Computed values

At the r2SCAN level, Al3Sc (L12, Cu3Au structure type), Σ5 (310)[001] symmetric tilt GB, Ru on Sc site (substituting for Sc 1.9 Å from the boundary plane, one solute atom per 1.06 nm²) (remark: not checked against measurements) shows a segregation energy relative to a substitutional site in bulk Al3Sc (negative = favorable segregation) of -0.81 eV. According to transition-state theory on optB88-vdW//r2SCAN+rVV10, the reaction Ru(EtCp)2 → Ru(EtCp)* + EtCp* (Ru(EtCp)2 = bis(ethylcyclopentadienyl)ruthenium) on a-InGaZnO4 (6.9 OH/nm²) (1.16 nm² cell, gas at 10 Pa) (remark: r2SCAN+rVV10 missed its lab check on sticking probabilities; crowded by its periodic images; one patch of a glass that a learned potential made; the product can fall back, so it assumes a further step that takes 1 s; the saddle covers only part of the step; the slab has a lower form; with estimated vibrations) has a log10(net TOF / s⁻¹) at 150 °C, without competing reactions of -21.0, a log10(net TOF / s⁻¹) at 250 °C, without competing reactions of -18.5, a log10(net TOF / s⁻¹) at 350 °C, without competing reactions of -17.8 and a log10(net TOF / s⁻¹) at 450 °C, without competing reactions of -17.4. According to LDA on r2SCAN+rVV10 geometries, a missing O atom at the (100) 180° domain wall of ferroelectric orthorhombic HfO2 (space group Pca2₁) (with the tetragonal pattern reversed and the polar layers in register, charge +1, defect at (0.25, 0.75, 0.25) of the non-polar parent's cell, 3-fold O site, one defect per 51 Å² of wall) (remark: not checked against measurements; uncorrected for its images' field, which can attract the wall) has an energy difference between the two domains (absolute value) of 0.001 eV. According to LAK + defect scattering theory, oxygen displaced off-center from the nickel lattice site in Ni5Al3 (space group Cmmm, no. 65) (the 4e Ni site, with the a axis shorter than b) (remark: not checked against measurements) has a Δρ0,avg/c in the dilute limit of 33.4 μΩ cm per at.%. At the optB88-vdW//rev-vdW-DF2 level, Ru(10-11) with adsorbed CCO (remark: the same calculation in rev-vdW-DF2 missed its lab check) shows a formation energy relative to CH4(g), H2O(g) and H2(g) of 2.05 eV. According to scalar-relativistic r2SCAN, a pair of neutral Ir and Au atoms in vacuum (lowest electronic state found, head-on collision, by centre-of-mass energy) (remark: not checked against measurements) has a closest-approach distance at 300 eV of 1.021 angstrom, a closest-approach distance at 1000 eV of 0.783 angstrom and a closest-approach distance at 3000 eV of 0.592 angstrom. At the harmonic transition-state theory on RPBE//rev-vdW-DF2 level, dissociation of adsorbed SiH3CH3 into SiH2CH3* and H* on Si-terminated Mo3Si(110) shows a log10(k1/s⁻¹), forward step, T = 200 °C of 10.0, a log10(k1/s⁻¹), forward step, T = 300 °C of 10.5, a log10(k1/s⁻¹), forward step, T = 400 °C of 10.9, a log10 kb (s⁻¹ per site, unit coverages) at 300 °C of 11.0 and a log10 of the probability of reaction per surface impingement from the gas at 300 °C of -0.3. According to r2SCAN+rVV10, a free-standing Hf0.5Zr0.5O2 slab (parent phase: polar orthorhombic Pca21, orientation: (001), cation layers: 6) (polar axis c, Hf and Zr in alternate planes, with 1 × (O replaced by NH) on each face per 26 Å² cell, faces named by its polarization as cut) (remark: not checked against measurements; the film left that phase as it relaxed, and what it became depends on the search; sensitive to the arrangement of H; the k-mesh can miss a band edge) has an IP of the P+ surface of 5.80 eV, an ionisation energy I of the surface with negative bound charge of 5.48 eV, a χ (P⁺ surface) of 2.56 eV, a P− surface electron affinity of 2.24 eV and a computed band gap Eg (counting any surface states) of 3.24 eV. At the r2SCAN level, an ordered substitutional alloy with P occupying 1/8 of the As sites in GaAs (space group F-43m, no. 216) (neutral Ga8As7P cell of symmetry F-43m, in tension along [111], other stresses relaxed) shows a smallest gallium–phosphorus separation at maximum stress between atoms that were neighbours at zero strain of 2.4 angstrom, a d_max(Ga–P) at peak stress over pairs that are neighbors at zero strain of 2.81 angstrom, a smallest gallium–arsenic separation at maximum stress between atoms that were neighbours at zero strain of 2.46 angstrom and a d_max(Ga–As) at peak stress over pairs that are neighbors at zero strain of 2.83 angstrom. At the r2SCAN with HSE06 band edges level, Ru on Be's site in wurtzite BeO (space group P63mc) (with the pure elements as reservoirs) (remark: not converged with the cell's size; not checked against measurements) shows an E_form (EF at midgap) of 9.61 eV and a ground-state defect charge for EF − EV = Eg/2 of 0.00 e. At the rev-vdW-DF2//r2SCAN+rVV10 level, the reaction O-H* + Ru(tmm)(CO)3 → O-Ru(CO)3(tmm·H)* (Ru(tmm)(CO)3 = tricarbonyl(trimethylenemethane)ruthenium) at a full inhibitor layer of butanoic acid (bound by nPrCOOH + OH* → C4H7O2* + H2O; 3.4 per nm²) on a-SiO2 (4.1 OH/nm²) (1.45 nm² cell) (remark: not checked against measurements; one patch of a glass that a learned potential made; the slab has a lower form) shows a reaction energy from the separated reactants to the adsorbed products of 0.97 eV. At the ωB97M-V//ωB97X-D3(BJ) level, the gas-phase dissociation Rh(acac)(chd)⁻ → Rh(chd)⁻ + acac (acac: acetylacetonato, chd: 1,3-cyclohexadiene) (remark: not checked against measurements) shows a ΔE_diss(0 K) of 4.29 eV. According to ωB97M-V//ωB97X-D3(BJ), gaseous TaCl3(dmp) (name: trichloro(3-dimethylaminopropyl)tantalum) (remark: not checked against measurements) has an adiabatic ionization potential of 6.17 eV. According to HSE06, an O atom (bonded to 3 Al at 1.79 to 1.85 Å; 4.1 Å into the amorphous Al2O3 from the interface) in a stack of Al2O3 on As-terminated In0.5Ga0.5As(001) (remark: one small model of the interface; the alloy is an ordered stand-in) has a ground-state O partial charge from intrinsic atomic orbitals of -0.91 e. According to r2SCAN+rVV10, substitutional Si on the Se site in freestanding 1T-PtSe2 monolayer (remark: not checked against measurements) has a formation energy when neutral (from diamond-structure Si and solid Se) of 1.02 eV. According to r2SCAN with HSE06 band edges, Cl on P's site in zinc-blende GaP (space group F-43m) (remark: a charge may not be stable; such peaks were too low in GaN) has a free-to-bound emission peak (radiative hole capture, initial q = +1) of 1.33 eV. According to rev-vdW-DF2, CHC adsorbed on Pt(111) has a q_Bader(ads) of -0.24 e, a Δφ on adsorption at 1.29 nm² per adsorbate of -0.35 eV and a highest adsorbate normal-mode frequency (harmonic approximation) of 3161 cm⁻¹. According to optB88-vdW//rev-vdW-DF2, SiCl3F on Si-terminated RhSi(011) in the MnP structure, indexed with b < a < c (remark: the same calculation in rev-vdW-DF2 missed its lab check on binding energies) has a ΔG_ads (harmonic approximation, 200 °C, 10 Pa) of 0.67 eV, a ΔG_ads (harmonic approximation, 300 °C, 10 Pa) of 0.91 eV and a ΔG_ads (harmonic approximation, 400 °C, 10 Pa) of 1.14 eV. According to ωB97X-D3(BJ), gaseous ZnMe(hmds)⁺ (doublet, cation of: (bis(trimethylsilyl)amido)(methyl)zinc) has a vibrational zero-point energy of 7.222 eV. According to LDA, Sr-doped monoclinic Hf0.5Zr0.5O2 (P21/c) with Sr on 3.12% of cation sites and charge-compensating vacancies on 1.56% of O sites (clamped to the polar phase's (001) plane at +2% biaxial strain, in its own lowest orientation, one quasi-random Zr16Hf15SrO63 cell) (remark: not checked against measurements) has a minimum pseudocubic lattice parameter of 5.103 angstrom, an intermediate pseudo-cubic cell parameter of 5.106 angstrom and a long-axis lattice parameter of the pseudocubic cell of 5.311 angstrom. At the scalar-relativistic Hartree-Fock level, a pair of neutral Ar and Hg atoms in vacuum (lowest electronic state found, head-on collision, by centre-of-mass energy) (remark: not checked against measurements) shows a closest-approach distance at 1000 eV of 0.626 angstrom and a closest-approach distance at 3000 eV of 0.4384 angstrom. According to PBEsol, interstitial As at the Σ7 (321)[-111] symmetric tilt grain boundary in diamond-cubic Si (charge 0, one solute atom per 1.66 nm²) (remark: not checked against measurements) has a segregation energy at the most stable site, relative to an interstitial site in bulk Si (negative = favorable segregation) of -2.84 eV. At the RPBE on rescaled r2SCAN geometries level, vacancy-trapped nitrogen in Ir (space group Fm-3m, no. 225) (vacancies in equilibrium, under 1 bar of N2, if no compound forms) (remark: not checked against measurements) shows a log₁₀ ceq (dissolved N atoms per host atom, T = 100 °C) of -55.6, a log₁₀ ceq (dissolved N atoms per host atom, T = 400 °C) of -32.4 and a log₁₀ ceq (dissolved N atoms per host atom, T = 800 °C) of -21.6. According to r2SCAN, an O atom (bonded to 1 Ga and 3 Zn; 2.86 Å from the defect) at an O vacancy (charge 0; the missing O was bonded to 2 In and 2 Zn; nearest metals Zn at 1.7 Å, In at 2.2 Å, In at 2.6 Å, Zn at 3.0 Å and Ga at 3.1 Å) in amorphous In-Ga-Zn-O (In:Ga:Zn = 1:1:2) (remark: not checked against measurements; a learned potential made the glass; with the core hole its sign may differ) has an initial-state O 1s core-level binding energy shift relative to the O average in the defect-free film of 0.56 eV and an O 1s binding energy shift in the initial-state approximation, relative to the same atom without the defect of 0.17 eV. At the r2SCAN ΔSCF on r2SCAN+rVV10 geometries level, a Si atom (bonded to 4 Mo of the surface) of reacted SiH2I2 (split into Si (on Mo), 2 × H (on Mo) and 2 × I (on Mo)) on pristine molybdenum (110) substrate (coverage 0.89 per nm²) (remark: its lab check passed, but had no case like this; other products may be lower) shows a Si 2p3/2 core-level binding energy relative to EF (calibrated against one experimental peak) of 98.12 eV. At the r2SCAN+rVV10 level, AlN(10-10), with one F on each top Al and one H on each top N, after adsorbing 4.3 HF per nm² (0.93 nm² cell) (remark: a rebuilt layer, which a real surface needn't reach) shows an average Bader charge, before surface modification, on surface N atoms that receive 1 added H of -2.50 e, a q_N from Bader analysis, averaged over surface N with 1 bonded added H, after modification of -2.10 e, a starting mean length of the surviving N–Al back bonds at surface N to which 1 added H will be bonded of 1.881 angstrom and a final mean length of surviving N–Al back bonds at surface N coordinated by 1 added H of 1.887 angstrom. At the r2SCAN ΔSCF level, a Ti atom (bonded to 5 N at 2.04 to 2.13 Å and 1 O at 2.20 Å; bonded to the added O; 2.2 Å into the electrode from the electrode's outer plane) at interstitial O (2.3 Å into the electrode from the electrode's outer plane) in a stack of TiN(001)/amorphous HfO2/TiN(001) with an excess of 5.2 O atoms nm⁻² (remark: atoms' shifts narrowly missed their lab check; one small model of the interface; the stack has a lower, rebuilt form; includes a wider rearrangement of the stack) shows a Ti 2p chemical shift relative to the same atom in the absence of the defect of 0.09 eV. At the B3LYP-D4/C-PCM level, the fourth transition state in the aqueous cleavage of the Si-N bond of Si(NH2)2F-NHSiH3 (a cluster model of silicon nitride) by water (helped by NH4⁺) (3 further explicit waters, etchant at 1 mol/L, associative path; at this point: H transfer) shows a Si–N distance to the leaving group of 1.724 angstrom and an unsigned wavenumber of the imaginary mode of 1084 cm⁻¹. At the r2SCAN level, Pca2₁ Hf0.5Zr0.5O2 with an uncompensated oxygen-vacancy concentration of 6.25% of the O sublattice (stress-free, one quasi-random Hf16Zr16O60 cell) (remark: not checked against measurements) shows a ⟨ε^S⟩, static relative permittivity of 23.5, a mean electronic dielectric constant of 5.72, a clamped static relative permittivity along a (long axis) of 21.0, a strain-clamped static dielectric constant εbb of 25.4 and an ε33^S (static, polar axis c) of 24.2. At the scalar-relativistic r2SCAN level, a pair of neutral S and Cl atoms in vacuum (lowest electronic state found, relative to the separate atoms) (remark: not checked against measurements) shows an interaction energy at a separation of 0.15 Å of 9745.0 eV, an interaction energy at a separation of 0.2 Å of 5606.0 eV, an interaction energy at a separation of 0.25 Å of 3533.1 eV, an interaction energy at a separation of 0.3 Å of 2414.4 eV, an interaction energy at a separation of 0.35 Å of 1750.9 eV and an interaction energy at a separation of 0.4 Å of 1246.9 eV. At the LDA level, Pca2₁ HfO2 with 6.25% Y on cation sites and 3.12% F on anion sites (stress-free, one quasi-random Hf30Y2O62F2 cell, single domain, axis 1 the long one and 3 along the polarization as counted from fluorite) (remark: not checked against measurements) shows a piezoelectric coefficient d33 of -2.5 pm/V, a piezoelectric coefficient d31 of -1.4 pm/V, a piezoelectric coefficient d32 of -1.8 pm/V, a piezoelectric coefficient d15 of -1.7 pm/V, a piezoelectric coefficient d24 of 7.4 pm/V and a piezoelectric strain coefficient d33,f of a laterally clamped film, along c of -3.62 pm/V. According to PBE0-D3(BJ)//ωB97X-D3(BJ), the gas-phase dissociative electron attachment e⁻ + W(NtBu)(NMe2) → W(NMe2)⁻ + NtBu (remark: not checked against measurements; a ground state's spin is unsure) has a 0 K thermochemical limit for the reaction of 4.94 eV.